DFT results

Calculations on Zn$_{2}$HgS$_{3}$ (space group Cmc2$_{1}$) with Stillinger-Weber (force field) yield a Debye temperature (elastic) of 229.3 K.